Computed values

r2SCAN gives an In atom (neighbours O at 2.11, 2.14, 2.17, 2.20 and 2.26 Å; nearest metal In at 3.22 Å; 4.85 Å from the defect) at an O vacancy (charge +1; the missing O was bonded to 2 In, 1 Ga and 1 Zn; nearest metals Ga at 1.7 Å, In at 2.4 Å, Zn at 2.6 Å, In at 2.8 Å and Zn at 3.2 Å) in non-crystalline InGaZnO4 (remark: not checked against measurements; a learned potential made the glass; this method's Ga and In couplings were 30 to 70% too small in two measured radicals; the isotropic part lacks core polarization; this form is never the stable one in HSE06) an isotropic ¹¹⁵In hyperfine coupling of 110 MHz, a principal ¹¹⁵In hyperfine value (smallest in size) of 108 MHz, a principal ¹¹⁵In hyperfine value (middle in size) of 109 MHz and a principal ¹¹⁵In hyperfine value (largest in size) of 114 MHz.

transition-state theory on optB88-vdW//r2SCAN+rVV10 (no better than guessing on published processes) gives the initial uptake of (diisopropylamino)silane after the inhibitor aniline (100 Pa; a full layer wherever it stays) on bare Cu(111) versus methylated amorphous SiO2 (a model of SiOCH), with 2.8 Si-CH3 and 1.4 OH per nm² (precursor at 10 Pa) (remark: r2SCAN+rVV10 missed its lab check on sticking probabilities; first steps on ideal surfaces, not a film's selectivity; one patch of a glass that a learned potential made; the slab may have a lower form; this approach missed its lab check on selectivity; uptake on Cu(111) is rough; uptake on SiOCH is rough) a log10 of the uptake rate on Cu(111) over that on SiOCH (150 °C) of 0.7, a log10 of the uptake rate on Cu(111) over that on SiOCH (250 °C) of 1.8 and a log10 of the uptake rate on Cu(111) over that on SiOCH (350 °C) of 2.6.

r2SCAN + Landauer transport predicts that the Si-terminated fluorite CoSi2(111) / MnP-type NiSi(010) junction (listed from the bottom up, matched at 9:4 surface cells, strained by up to 2.3%, each crystal's close-packed rows turned from the last one's by 14°) (remark: this method missed its lab check on sharp joins of pure metals; an idealized interface) has a specific resistance of 2.30 fΩ m², a mean electron reflection probability (incident from the lower CoSi2) of 67.9 %, a mean electron reflection probability (incident from the upper NiSi) of 52.6 % and a Landauer conductance per area of 0.2619 ×10¹⁵ S/m².

r2SCAN gives the O vacancy in cassiterite (SnO2) (in its lowest form at each charge) (remark: not checked against measurements) a transition level above valence band (+2/+1) of 1.42 eV, a pressure coefficient of the transition level's height above the valence band (+2/+1) of 4 meV/GPa and a pressure coefficient of the transition level's depth below the conduction band (+2/+1) of 50 meV/GPa.

RPBE ΔSCF on r2SCAN+rVV10 geometries predicts that a C atom (in C3H9Si; bonded to 3 H and Si; one of 3 alike) of reacted SiHMe3 (split into C3H9Si (on Ir) and H (on Ir)) on clean (111) surface of iridium (coverage 0.98 per nm²) (remark: not checked against measurements; other products may be lower) has a core-level C 1s binding-energy shift (relative to C bonded to 3 H and Si in gaseous SiHMe3, after adding the adsorbate-free surface's work function) of -1.51 eV.

r2SCAN+rVV10 gives a substrate-free ZrO2 film 6 cation layers thick, cut parallel to the (100) plane of the monoclinic P21/c crystal (bare) (remark: not checked against measurements; the k-mesh can miss a band edge) an ionisation energy (mean of both faces) of 7.53 eV, an electron affinity (mean of both faces) of 3.59 eV and a calculated band gap (counting any surface states) of 3.94 eV.

r2SCAN + a Boltzmann size-effect model predicts that β-brass (CuZn) ((001) top surface, current in that plane and perpendicular to [100], single crystal with fully diffuse surfaces) (remark: not checked against measurements; its bulk resistivity comes from a calculation that missed its lab check) has a thin-film resistivity at 295 K (5 nm thick) of 10.6 μΩ cm, a thin-film resistivity at 295 K (10 nm thick) of 7.42 μΩ cm and a thin-film resistivity at 295 K (20 nm thick) of 5.67 μΩ cm.

r2SCAN+rVV10 predicts that Hf0.5Zr0.5O2 in the tetragonal P42/nmc structure with Cr replacing 18.8% of the cations, charge-balanced by vacancies on 4.69% of the O sites (stress-free, one quasi-random Hf13Zr13Cr6O61 cell) (remark: the tetragonal cell is distorted, and is tetragonal only on average) has a mean Born effective charge of Cr of 3.30 e, a mean Born effective charge of Hf of 5.18 e, a mean Born effective charge of Zr of 5.35 e and a mean Born effective charge of O of -2.57 e.

HSE06 gives N on O's site in cubic Y2O3 in Ia-3 (charge 0, spin 1/2, about C1 symmetry, nucleus: Y with 5 O at 2.22 to 2.33 Å and 1 N at 2.42 Å, 2.42 Å from the atom with the most spin) a net spin on the atom (in its Voronoi cell) of 0.038 electrons, a net s spin on the atom (in its PAW sphere) of 0.004 electrons, a net p spin on the atom (in its PAW sphere) of 0.038 electrons, a net d spin on the atom (in its PAW sphere) of 0.031 electrons and a net f spin on the atom (in its PAW sphere) of 0.009 electrons.

rev-vdW-DF2 gives the coincidence interface of B20 CoSi(001) with two sheets of graphene (matched at 4:15 surface cells, rotated by 15°, graphene strained by 0.8% and -3%) (remark: not checked against measurements; an idealized interface; the interface was relaxed in a higher electronic state; its electronic or magnetic state is unsure) a work of cleaving inside the CoSi, leaving its interfacial layer attached of 3.76 J/m².

r2SCAN+rVV10 predicts that a free-standing α-Ga2O3(01-12) thin film (corundum, R-3c, 8 cation layers) (indexed on a 5.0 × 5.0 × 13.4 Å cell, with 1 HF taken up on each face per 27 Å² cell) (remark: not checked against measurements) has a mean bond length of OH bound to 3 cations (at the surface) of 2.07 Å and a mean Bader charge of OH bound to 3 cations (at the surface) of -0.63 e.

ωB97M-V//ωB97X-D3(BJ) gives the splitting of a free TiI4 molecule into neutral TiI3 and I fragments (remark: not checked against measurements; unsure, as CCSD(T) disagrees) a bond dissociation energy at 0 K of 2.03 eV.